{"compound": "Hf2VPt", "space_group": "P4/mmm", "method": "rev-vdW-DF2", "density of states within about 0.2 eV of the Fermi energy [states/eV per atom]": 1.020, "average electron speed at the Fermi level [10⁵ m/s]": 3.534}
{"compound": "ZrSnO₄", "space_group": "#65", "system": "at 8 GPa", "method": "PET-OMAD-S (machine-learned potential)", "remark": "without LO-TO splitting", "highest-frequency Γ mode without LO–TO splitting [cm⁻¹]": 783}
{"compound": "Cd2V2O7", "space_group": "C2/m", "method": "r²SCAN", "remark": "doubtful: two programs disagree under PBEsol", "direction-averaged CLTE at 300 K [10⁻⁶/K]": 3.601}
{"compound": "In2Al5As5Bi2", "space_group": "R3m", "method": "PBEsol", "G_VRH [GPa]": 27.62, "Young's modulus (Voigt–Reuss–Hill average) [GPa]": 71.27, "c11 [GPa]": 98.06, "c12 [GPa]": 39.52, "c13 [GPa]": 31.10, "c33 [GPa]": 109.5}
{"compound": "Ba₂Ca₂P₂O", "space_group": "#139", "method": "PBEsol", "Debye temperature derived from elastic moduli [K]": 326.7}
{"compound": "SrNbIr₂Al", "space_group": "#119", "method": "PBEsol", "bulk elastic modulus [GPa]": 138}
{"compound": "EuMn2As2", "space_group": "P-3m1", "method": "r²SCAN", "remark": "not the ground state; doubtful", "E_f [eV/atom]": -0.9}
{"compound": "C₃GeSi₆", "space_group": "#160", "method": "HISS", "cell volume per atom [Å3/atom]": 14}
{"compound": "PbSn4S5", "space_group": "R-3m", "method": "MACE-MPA-0 (machine-learned potential)", "G_VRH [GPa]": 21.68, "Young's modulus (Voigt–Reuss–Hill average) [GPa]": 57.50, "c11 [GPa]": 83.46, "c12 [GPa]": 36.20, "c13 [GPa]": 46.84, "c33 [GPa]": 70.50}
{"compound": "Ag₂CdSiSe₂Te₂", "space_group": "#5", "method": "LDA", "theoretical VBM–CBM gap [eV]": 0.2}
{"compound": "Y₅Pb₂O₁₂", "space_group": "#12", "method": "r²SCAN", "volumetric mass density [g/cm³]": 6.465, "average nearest-neighbour interatomic distance [Å]": 2.205, "lattice parameter a [Å]": 12.57, "unit cell dimension b [Å]": 6.110, "cell parameter along the c axis [Å]": 7.382, "conventional-cell β [degrees]": 107.8}
{"compound": "CaCdAsH", "space_group": "#186", "system": "+1.5% uniaxial strain along [11-20], other dimensions held", "method": "r²SCAN", "remark": "without LO-TO splitting", "highest-frequency Γ mode without LO–TO splitting [cm⁻¹]": 1349}
{"compound": "K₆B₂AsP₃", "space_group": "#1", "method": "MACE-MPA-0 (machine-learned potential)", "cell volume per atom [Å3/atom]": 30}
{"compound": "HgPbF6", "space_group": "R-3", "system": "on the lattice of HgSnF6", "method": "PET-MAD-S 1.6 (machine-learned potential)", "remark": "without LO-TO splitting", "highest-frequency Γ mode without LO–TO splitting [cm⁻¹]": 522}
{"compound": "Co₂SnSi₂", "space_group": "#164", "method": "r²SCAN-L", "cell volume per atom [Å3/atom]": 14}
{"compound": "YAgS₂", "space_group": "#156", "method": "PBEsol", "static dielectric constant": 14}
{"compound": "SrAg₂Se₂", "space_group": "#139", "system": "on the lattice of SrAg2Te2", "method": "HSE06", "theoretical VBM–CBM gap [eV]": 0.9}
{"compound": "CdLu₂SiO₆", "space_group": "#148", "method": "r²SCAN", "average electron effective mass [m_e]": 0.40}
{"compound": "W₂Mo", "space_group": "#123", "method": "r²SCAN", "cell volume per atom [Å3/atom]": 16}
{"compound": "Si₅C₃Ge₂", "space_group": "#119", "system": "-0.8% biaxial strain in the (001) plane", "method": "PBEsol", "cell volume per atom [Å3/atom]": 14}
{"compound": "Ga₃Al₂BAs₆", "space_group": "#156", "system": "+1.6% biaxial strain in the (0001) plane", "method": "GFN1-xTB (tight binding)", "remark": "without LO-TO splitting", "highest-frequency Γ mode without LO–TO splitting [cm⁻¹]": 585}
{"compound": "Mn₂FeIn", "space_group": "#123", "method": "HSE06", "remark": "doubtful: this method may have relaxed the cell to another structure than the given one", "bulk elastic modulus [GPa]": 82}
{"compound": "2H-tungsten disulfide", "space_group": "#194", "system": "+0.75% biaxial strain in the (0001) plane", "method": "GFN1-xTB (tight binding)", "remark": "doubtful: it relaxed to a cell whose proportions differ from the given one's by over 8%", "E(ε) − E(0) [meV/atom]": 1.408, "mean biaxial stress (tension positive) [GPa]": 1.732}
{"compound": "ScTi2Nb3Mo3Ga3", "space_group": "Cmm2", "method": "MS-PBEl", "density of states within about 0.4 eV of the Fermi energy [states/eV per atom]": 0.552, "ΔE_mix vs. P4mm TiNbMoGa and P4mm ScNbMoGa [meV/atom]": 7.745}